Simulation summary

Task: estimate the ωB97M-V//ωB97X-D3(BJ) result for gaseous ZrF4 (name: zirconium tetrafluoride) (remark: not checked against measurements).
Answer: adiabatic ionization energy 13.81 eV, adiabatic electron affinity 0.55 eV and anion vertical detachment energy 1.81 eV

Task: estimate the r2SCAN-D4//ωB97X-D3(BJ) result for gaseous Mn(CO)4 (name: tetracarbonylmanganese) (remark: a ground state's spin is unsure).
Answer: adiabatic ionization energy 7.91 eV

Q: What does ωB97M-V//ωB97X-D3(BJ) give for gaseous SiCl3CH2 (remark: not checked against measurements)?
A: The adiabatic ionization energy (the cation is rearranged) is 8.54 eV.

Q: What does PBE0-D3(BJ)//ωB97X-D3(BJ) give for gaseous TiCl2I (name: dichloroiodotitanium) (remark: not checked against measurements)?
A: The adiabatic ionization energy is 8.71 eV and the adiabatic electron affinity is 2.25 eV.

Task: estimate the CCSD(T)//ωB97X-D3(BJ) result for gaseous GaF (name: gallium monofluoride) (remark: not checked against measurements).
Answer: adiabatic ionization energy 10.62 eV

Task: estimate the B2GP-PLYP-D3(BJ)//ωB97X-D3(BJ) result for gaseous c-C4H2F6 (name: 1,1,2,2,3,3-hexafluorocyclobutane) (remark: not checked against measurements).
Answer: adiabatic ionization energy (the cation is rearranged) 10.77 eV

Task: estimate the PBE0-D3(BJ)//ωB97X-D3(BJ) result for gaseous SiOF (name: fluorooxosilicon).
Answer: adiabatic ionization energy 10.23 eV

Q: What does r2SCAN-D4//ωB97X-D3(BJ) give for gaseous CoCp(CO) (name: carbonyl(cyclopentadienyl)cobalt) (remark: a ground state's spin is unsure)?
A: The adiabatic ionization energy is 7.57 eV.